fluorinated ($\bar{1}$11) surface of monoclinic HfO$_2$ with 18.3 F atoms per nm², Cl atom (bonded to Mo; one of 4 alike) of intact adsorbed MoOCl4, θ = 0.76 nm⁻²
functional: HSE06 ΔSCF on r2SCAN+rVV10 geometries
remark: its lab check passed, but had no case like this; the surface is metastable, as it has a lower form
Cl 2p3/2 core ionization energy (relative to the vacuum level of the surface with no adsorbate, calibrated using one experimental peak): 204.69 eV

polar orthorhombic (Pca21) Hf0.5Zr0.5O2 with uncompensated vacancies on 3.12% of the O sites, (001) film at -2% biaxial strain, one quasi-random Hf16Zr16O62 cell
functional: r2SCAN+rVV10
Hf effective coordination number: 6.7
mean bond length at Hf sites: 2.116 Å
Zr effective coordination number: 6.4
mean bond length at Zr sites: 2.124 Å
O effective coordination number: 3.4
mean bond length at O sites: 2.118 Å

hydroxyl-terminated wurtzite ZnO(0001) with bridging OH at a surface density of 5.6 nm⁻², surface Zn atom (bonded to 3 O, and to Br of the adsorbate; 1.1 Å below the adsorbate-free surface's top heavy atom; one of 2 alike) beside the adsorbed product of the step O-H* + SnBr4 → O-SnBr3* + HBr, θ = 0.92 nm⁻²
functional: r2SCAN ΔSCF on r2SCAN+rVV10 geometries
remark: its lab check passed, but had no case like this; the slab has an unscreened polarization field; the slab's own field lowers the top's lines by roughly 0.2 eV against the substrate's; the product may have lower forms
Zn 2p3/2 relative binding energy (substrate line set to zero): 0.46 eV
initial-state term of ΔE$_B$(Zn 2p3/2) relative to the substrate line: 0.29 eV

MoO$_2$I$_2$ on the (321) surface of molybdenum precovered with 5.4 silicon atoms per nm², 1.11 nm² surface supercell
functional: rev-vdW-DF2
remark: it may split as it lands
longest Mo-O bond length in the adsorbate: 2.17 Å

interstitial H in amorphous In-Sn-Zn oxide (In:Sn:Zn = 3:1:2), 145-atom sample no. 5
functional: HSE06 + transition-state theory with r2SCAN prefactors
remark: a learned potential made the glass; the activation energy is too high, to judge by measurements on In-Ga-Zn oxides
base-10 logarithm of the defect diffusivity in cm²/s at 100 °C in the +1 charge state: -17.7
base-10 logarithm of the defect diffusivity in cm²/s at 200 °C in the +1 charge state: -14.5
base-10 logarithm of the defect diffusivity in cm²/s at 300 °C in the +1 charge state: -12.5
base-10 logarithm of the defect diffusivity in cm²/s at 400 °C in the +1 charge state: -11.1

hydroxylated α-Al2O3(0001), with 5.1 terminal OH and 5.1 bridging OH per nm², reaction O-H* + ZnEt2 → O-ZnEt* + C2H6 (first ligand exchange), 1.37 nm² cell
functional: transition-state theory on HSE06-D3(BJ)//r2SCAN+rVV10
remark: r2SCAN+rVV10 missed its lab check on barriers
log_10 k(100 °C) for barrier crossing by the adsorbed reactant (k in s⁻¹): 4.5
log_10 k(200 °C) for barrier crossing by the adsorbed reactant (k in s⁻¹): 6.0
log_10 k(300 °C) for barrier crossing by the adsorbed reactant (k in s⁻¹): 7.0
log_10 k(400 °C) for barrier crossing by the adsorbed reactant (k in s⁻¹): 7.7

bare hexagonal La2O3(0001), reaction La(CH3COO)* + CH3COOH(g) → La(CH3COO)2* + H* (on O) at a top La atom (originally bonded to 6 O), 1.20 nm² cell
functional: RPBE//r2SCAN+rVV10
remark: not checked against measurements
reaction energy of ligand uptake: -0.83 eV

4H-silicon carbide (P6$_3$mc), (Mg$_\text{Si}$ + Mg$_\text{Si}$) complex, 4H polytype, charge -1, spin 3/2, on the hexagonal site of Si and the quasi-cubic site of Si, about C1 symmetry, nucleus: C with 3 Si at 1.82 to 1.84 Å and 1 Mg at 2.10 Å, 3.21 Å from the atom with the most spin
functional: r2SCAN on HSE06 geometries
integrated spin magnetization in the atom's Voronoi volume: 0.183 electrons

aluminum nitride (AlN), (Ge$_\text{Al}$ + V$_\text{N}$) complex, μ$_{tot}$(q = 0) = 0 μB, μ$_{tot}$(q = -1) = 1 μB, q = 0 in a metastable atomic configuration
functional: HSE06 hybrid DFT
remark: one charge is never the lowest (negative U)
mass-weighted structural difference ΔQ = (Σ m$_i$ ΔR_i²)^½ between charge states 0 and -1: 1.52 amu^½ Å
largest shift in atomic position between the relaxed 0 and -1 charge states: 0.15 Å

initially bare Al(100), then modified (added Cl: 3.1 per nm²), recoil ejection of AlCl from the surface, kick along the outward normal to the group fragment of 1 Al and 1 Cl as a whole, which has 1 Al-Al and 2 Al-Cl bonds to the surface and whose Al lies 1.87 Å below the highest atom, 1.27 nm² cell at 0 K, one trajectory after a recoil of 5.009 eV
functional: r2SCAN molecular dynamics
magnetic moment within the fragment of 1 Al and 1 Cl's atomic spheres (at 14.4 fs): 0.00 μB
magnetic moment within the fragment of 1 Al and 1 Cl's atomic spheres (at 28.84 fs): 0.00 μB
magnetic moment within the fragment of 1 Al and 1 Cl's atomic spheres (at 48.31 fs): 0.00 μB
magnetic moment within the fragment of 1 Al and 1 Cl's atomic spheres (at 69.93 fs): 0.00 μB
magnetic moment within the fragment of 1 Al and 1 Cl's atomic spheres (at 108.89 fs): 0.00 μB
magnetic moment within the fragment of 1 Al and 1 Cl's atomic spheres (at 175.11 fs): 0.00 μB

one Ne atom on free-standing monolayer 1H-WS2 with a vacancy of one W and three of its S neighbours (cut from the upper face)
functional: r2SCAN+rVV10
remark: the defect has reconstructed, with an atom moved to another site
ZPE corr. at the pass-through TS vs. free gas: 0.035 eV

CH$_3$NC(CH$_3$)N* dissociation to CH$_3$CNCH$_3$* and N* on NiSi(010) with mixed Ni/Si termination (indexed with b < a < c)
functional: harmonic transition-state theory on RPBE//rev-vdW-DF2
log10 k$_f$(200 °C) in s⁻¹: 0.7
log10 k$_f$(300 °C) in s⁻¹: 2.7
log10 k$_f$(400 °C) in s⁻¹: 4.2
log₁₀(k_−1/s⁻¹), reverse step, per site with θ = 1 for each reacting adsorbate, T = 300 °C: -0.8

amorphous InGaZnO_x (In/Ga/Zn molar ratio 3/2/1), Ga atom (with a share of the trapped electrons; neighbours O at 1.81, 1.88 and 1.89 Å; nearest metal Zn at 2.70 Å; 3.35 Å from the defect) at interstitial H (charge -1; as a hydroxyl; nearest metals Zn at 2.2 Å, Zn at 2.4 Å, Zn at 2.5 Å, In at 3.0 Å and In at 3.1 Å)
functional: r2SCAN meta-GGA
remark: such values missed their lab check; a learned potential made the glass; the structure isn't a minimum in HSE06; it may ionize in a larger cell; metals trap two of the electrons, and in HSE06 such forms are almost never as stable as charge +1
gallium-71 quadrupolar coupling C_Q: 17.4 MHz
η (EFG): 0.26

amorphous InGaZnO_x (In/Ga/Zn molar ratio 3/1/2), In atom (bonded to 5 O; 3.62 Å from the defect) at an O vacancy (charge +2; the missing O was bonded to 2 In and 1 Zn; nearest metals Zn at 2.2 Å, In at 2.3 Å, In at 2.4 Å, Zn at 2.7 Å and In at 3.0 Å)
functional: LAK on r2SCAN geometries
remark: such values missed their lab check, which had only other elements; a learned potential made the glass; includes a lasting rearrangement of the glass
nuclear quadrupole interaction constant C_Q(¹¹⁵In): -110 MHz

the reaction cyclo[CH(SiCl)CHCHCHCH]* → cyclo[CH(Si)CHCHCHCH]* + Cl* on Si-terminated Mo5Si3(110)
functional: optB88-vdW//rev-vdW-DF2
remark: not checked against measurements
reaction energy for separately adsorbed reactants and products: -0.25 eV

monoclinic IGZO (InGaZnO$_4$) (P2/m), (Ga$_\text{Zn}$ + O$_\text{i}$) complex, cation-ordered structure, total magnetic moment 1 μB for q = 0 and 0 μB for q = -1
functional: r2SCAN + one-dimensional multiphonon theory with HSE06 coupling
remark: one charge is never the lowest (negative U); depends on where the coupling is taken; such values missed their lab check badly, and real capture can be far faster
direct MPE electron capture cross section at room temperature (initial charge 0): 4.3e-17 cm²

initially clean TiN(100) with 1.4 Cl atoms added per nm², recoil ejection of TiCl from the surface, TiCl launched as a whole with 8.739 eV along the outward normal, its Ti having 5 bonds to surface N and lying 2.35 Å below the outermost atom, 0.71 nm² surface cell, T = 0 K, single trajectory
functional: r2SCAN molecular dynamics
net restoring force F acting on the recoiling TiCl at 13.2 fs: 2.93 eV/Å
net restoring force F acting on the recoiling TiCl at 24.17 fs: 4.06 eV/Å
net restoring force F acting on the recoiling TiCl at 38.94 fs: 3.96 eV/Å
net restoring force F acting on the recoiling TiCl at 58.43 fs: 2.64 eV/Å
net restoring force F acting on the recoiling TiCl at 80.88 fs: 1.44 eV/Å
net restoring force F acting on the recoiling TiCl at 111.76 fs: 0.81 eV/Å

amorphous indium zinc oxide with an atomic In:Zn ratio of 1:5, In atom (bonded to 5 O; 3.85 Å from the defect) at an O vacancy holding one H (charge -1; as H on metal; the missing O was bonded to 1 In and 3 Zn; nearest metals Zn at 1.9 Å, Zn at 2.0 Å, Zn at 2.1 Å, In at 2.6 Å and Zn at 3.1 Å)
functional: LAK on r2SCAN geometries
remark: such values missed their lab check, which had only other elements; a learned potential made the glass; metals trap two of the electrons, and in HSE06 such forms are almost never as stable as charge +1
nuclear quadrupole interaction constant C_Q(¹¹⁵In): -41 MHz

a shorted capacitor of wurtzite Al0.67Sc0.33N (0001) between Mo(110) electrodes, 8 cation planes thick, ordered alloy with zigzag chains of the rarer cation, bcc Mo strained to fit the film, abrupt single-domain model, with W in place of the metal of the electrode's first plane at its top interface, polarized away from the top interface
functional: LDA on r2SCAN+rVV10 geometries
remark: not checked against measurements
top-interface electron Schottky barrier shift with respect to the unmodified interface: -0.04 eV

amorphous organosilicate dielectric (SiCOH) containing one -CH3 group per silicon atom (simulated as Si$_{22}$C$_{22}$O$_{33}$H$_{66}$), reaction Si-CH3 + H2S → Si-SH + CH4 of one molecule with one Si-CH3 bond, one representative site, d(Si–C) = 1.85 Å, attacked Si bound to 3 O + 1 C, leaving C to 3 H + 1 Si, ∠Si–C–X = 110°, 111°, 112°
functional: transition-state theory on r2SCAN+rVV10
remark: not checked against measurements; the glass is a bond-switching model; no tunnelling or back reaction
decadic logarithm of the kinetic prefactor in s⁻¹ with the zero-point vibrational term at 25 °C: 12.4
log10(k/s⁻¹) at 400 °C, with the molecule already next to the bond: -7.8
log10 of the reaction rate per bond in s⁻¹ at 400 °C, in equilibrium with the gas at 1 bar: -11.9
decadic logarithm of the kinetic prefactor in s⁻¹ with the zero-point vibrational term at 400 °C: 12.1
log10(k/s⁻¹) at 900 °C, with the molecule already next to the bond: 0.6
log10 of the reaction rate per bond in s⁻¹ at 900 °C, in equilibrium with the gas at 1 bar: -4.4

Ir(111) with 0.25 ML of O in fcc hollows, (2×2), band of the antisymmetric C-H stretch of CH2 bonded to C and Ir (one mode per cell) at the reacting site after the step Pt(MeCp)Me3 → C9H15Pt* + H* (Pt(MeCp)Me3 dissociates at a C-H bond of the ring's methyl), 1.0 nm² supercell
functional: rev-vdW-DF2
remark: such values missed their lab check in r2SCAN+rVV10; the product may have lower forms
vibrational frequency in the harmonic approximation: 3017 1/cm

C on Ga's site with added H near the interface of Al2O3 on GaN(0001), Ga-face GaN(0001)/Al$_2$O$_3$, interface no. 1, 3.3 Å on the GaN side
functional: HSE06 hybrid DFT
remark: one site in one model; the passivant doesn't stay bonded at the defect
spin-only total magnetic moment of the supercell, charge state +3: 1 μ_B
highest Hirshfeld atomic spin density, on C, q = +3: 0.47 μ_B

SiHCl$_3$ adsorbed on the PF$_3$-precovered Si-terminated NiSi$_2$(111) surface (1.7 PF$_3$/nm²), 1.15 nm² surface supercell
functional: rev-vdW-DF2
remark: this method missed its lab check on clean surfaces
adsorption energy ΔE$_{ads}$ (exothermic negative): -0.44 eV
change in adsorption energy relative to the clean surface (positive = weaker binding): -0.04 eV

Langmuir–Hinshelwood step RuCl2(CO)3* + Al* → RuCl(CO)3* + AlCl* on the (0001) surface of Ru precovered with 13.2 Al per nm², in-plane cell area 1.59 nm²
functional: RPBE//rev-vdW-DF2
remark: the surface itself rearranges; the search may have missed a lower arrangement of the layer; only an estimate, as no saddle converged; the clean surface's cell may differ in width
E$_{TS}$(covered) − E$_{TS}$(clean), both relative to the gas phase: 0.23 eV

H_i near HfO$_2$/Ga-terminated GaAs(001), 0.1 Å into the GaAs from interface 2, the lower cation-terminated (001) face of GaAs against HfO2, bonded to 1 O at charge +1, bonded to 1 Ga + 1 Hf at charge -1, Fermi level at the VBM of GaAs, against H2 molecules
functional: r2SCAN meta-GGA
remark: one site in one model; not checked against measurements
formation energy for a defect charge of +1: 0.05 eV
formation energy for a defect charge of -1: 1.50 eV

HfSiO4 (I41/amd), Si on Hf's site next to a vacancy of Hf, charge -1, spin 1/2, about C1 symmetry, nucleus: Hf with 8 O at 1.98 to 2.36 Å, 2.36 Å from the atom with the most spin
functional: HSE06 hybrid DFT
integrated spin magnetization in the atom's Voronoi volume: -0.008 electrons
integrated p spin density inside the atomic PAW sphere: -0.001 electrons
integrated d spin density inside the atomic PAW sphere: -0.008 electrons

reaction iPr-dad* → CH3CH(CH2)NCHCHNCH(CH3)CH3* + H* on Al-terminated NiAl(100), iPr-dad: 1,4-diisopropyl-1,4-diazabutadiene
functional: optB88-vdW//rev-vdW-DF2
remark: the same calculation in rev-vdW-DF2 missed its lab check
E$_{TS}$ − E$_{IS}$, with the adsorbed reactant as initial state: 1.41 eV
E$_a$,app (from the gas-phase reactant): -2.93 eV

clean Si(100)-p(2×2) surface with asymmetric dimers, C atom (in C4H12NSi; bonded to 2 H, N and C; one of 2 alike) of reacted SiH2(NEt2)2 (split into C4H12NSi (on Si) and C4H10N (on Si)), θ = 0.42 nm⁻²
functional: r2SCAN+rVV10
remark: other products may be lower
length of the C–H bond: 1.09 Å
length of the C–N bond: 1.51 Å
C–C bond length: 1.51 Å
height relative to the topmost heavy atom of the surface before adsorption: 2.1 Å

monoclinic zirconium dioxide, Ni$_\text{Zr}$, spin state with total moment 1 μB for defect charge +1 and 2 μB for defect charge 0
functional: DD-r2SCAN
remark: the same atoms are lower as another defect; such values missed their lab check
vertical optical emission energy, conduction band to defect, charge +1 before capture: 3.85 eV

unsupported GaN(100) film (NaCl structure, Fm-3m, 8 cation layers), 2×2 slab, coverage of 2 HF per 36 Å² on each face
functional: r2SCAN+rVV10
remark: not checked against measurements; the film left that phase as it relaxed, and what it became depends on the search; sensitive to the arrangement of H
vacuum-level difference ΔE$_{vac}$ between the two sides (absolute value): 0.01 eV

aqueous cleavage of the Si-Si bond of SiH-Si at a corner of a ten-atom cage cut from silicon and capped with H, as on a (111) face (a cluster model of silicon) by F⁻ with NH4⁺, 3 additional explicit water molecules, 1 M preassociated etchant, direct pathway without adduct formation
functional: ωB97M-V/SMD//B3LYP-D4
remark: this method missed its lab check
Gibbs free energy of the reactant complex relative to the separated reactants at 25 °C: 27.3 kJ mol⁻¹
free energy at 25 °C of the bond-cleaved intermediate with a new group on the centre, relative to the isolated reactants: 92.0 kJ mol⁻¹
Gibbs energy change from the separated reactants to transition state 2 (formation of the Si–O bond accompanied by hydrogen transfer) at 25 °C: 109.9 kJ mol⁻¹
Gibbs energy ΔG of the post-reactive complex relative to the reactants at infinite separation (25 °C): -2.1 kJ mol⁻¹

anion-doped polar o-Hf$_{0.5}$Zr$_{0.5}$O$_2$ with 3.12% of the anion sites occupied by N and 1.56% of the O sites vacant as charge compensation, biaxially strained (0%) (111) film, one Hf$_{16}$Zr$_{16}$O$_{61}$N$_2$ special quasi-random supercell, monodomain state, direction 1 the long axis and direction 3 the polar axis, with P measured from fluorite
functional: r2SCAN+rVV10
remark: not checked against measurements
piezoelectric strain coefficient d$_{33}$,f of a clamped thin film, normal to the film plane: -1.63 pm/V